First-principles data

When B3FO4 in Cmc21, no. 36 is calculated with r²SCAN+rVV10, the binding energy of chains is 123 meV/Å.
We ran r²SCAN+rVV10 on tantalum tetrachloride (TaCl4) in C2/m, no. 12 and found that its binding energy of chains is 137 meV/Å.